DFT results

Crystal	Symmetry	Theory	Atomic volume [Å³ per atom]
Li6O4	C2	r2SCAN	8.3